Formula & System & Method & Remark & Formation energy from the neutral site as built, charge 0 [eV] \\
\hline
intact Si–Si bond close to the SiO$_2$/Si(001) interface & 0.2 Å into the amorphous SiO2 from interface 2, at a site bonded to 1 O + 3 Si, Fermi level at the VBM of Si & HSE06 & one site in one model; not checked against measurements & 0.00 \\
intact Si–Si bond close to the Si$_4$O$_5$N$_2$/Si(001) interface & 0.1 Å into the amorphous Si4O5N2 from interface 2, at a site bonded to 1 N + 3 Si, Fermi level at the VBM of Si & HSE06 & one site in one model; a lower state of another sort isn't counted; not checked against measurements & 0.00 \\